Calculated properties

antifluorite Na2Se (Fm-3m), structure from r2SCAN with the rVV10 vdW correction by PBE0 -> calculated energy gap 3.69 eV
CsCdAuS2 (Cmme), structure from r2SCAN with the rVV10 vdW correction by B3LYP -> calculated energy gap 3.50 eV [observed: CsCdAuS2 (orthorhombic): band gap 3.06 eV]
Na2CdGe2Se6 (Cc) by vdW-DF-cx -> calculated energy gap 1.38 eV
layered perovskite Sr2RuO4 (I4/mmm) by DFT-HSE06 -> calculated energy gap 1.56 eV